First-principles data

Ru(0001), with a full layer of H in fcc hollows, surface Ru atom (bonded to H and 12 Ru; 2.1 Å below the adsorbate-free surface's top heavy atom; one of 3 alike) beside intact adsorbed SiH2(NHtBu)2, coverage 0.63 per nm² by r2SCAN on r2SCAN+rVV10 geometries (remark: at best metastable, as a reacted form is lower) -> ground-state Bader charge of Ru 0.04 e, final-state partial charge on Ru from Bader analysis, including the charge of the core hole -0.26 e